Simulation summary

formula	space group	case	method	remark	surface energy [J/m2]
TaRh3	No. 194	(0001) slab, t_film = 6.6 Å	optB88-vdW	doubtful: it includes the strain energy of another functional's geometry	2.54
ScNi2Ge2	No. 139	(100) slab, t_film = 3.9 Å	SevenNet-l3i5 (machine-learned potential)	-	1.04
Rb2PdO2	No. 36	(010) slab, t_film = 11.2 Å	r2SCAN	-	0.65
YbAl2Si2	No. 164	(11-20) slab, t_film = 12.4 Å	r2SCAN	-	1.13
Zn4Al3	P63/m	(0001) surface, 4.6 Å film	HSE06	doubtful: it includes the strain energy of another functional's geometry	0.55
WPt3Ni	No. 15	(110) slab, t_film = 8.4 Å	PBEsol	-	2.48
Mg2Cd3Se3Te2	R3m	(11-20) surface, 4.4 Å film	HSE06	-	0.25
Ca5Mg	P-6m2	(11-20) surface, 7.6 Å film	HSE06	doubtful: it includes the strain energy of another functional's geometry	0.47
CoPtCu2	No. 99	(110) slab, t_film = 7.5 Å	HISS	doubtful: it includes the strain energy of another functional's geometry	1.62
FePt3Ga	No. 15	(100) slab, t_film = 6.5 Å	HISS	doubtful: it includes the strain energy of another functional's geometry	1.48
LaRhSi	No. 198	(001) slab, t_film = 12.7 Å	rMS-RPBEl	doubtful: it includes the strain energy of another functional's geometry	1.33
CeAgGe	No. 186	(11-20) slab, t_film = 6.7 Å	PBEsol	-	1.28
Heusler Co2MnGa	Fm-3m	(110) surface, 4.0 Å film	rSCAN	doubtful: it includes the strain energy of another functional's geometry	2.12
Mn3IrSi	No. 198	(110) slab, t_film = 8.8 Å	HSE06	doubtful: it includes the strain energy of another functional's geometry	1.94
Cu2AlBSe4	No. 82	(100) slab, t_film = 13.4 Å	HISS+SOC	doubtful: it includes the strain energy of another functional's geometry	0.96
Li2Ba2ZrS5	No. 12	(010) slab, t_film = 8.0 Å	rVV10	doubtful: it includes the strain energy of another functional's geometry	0.69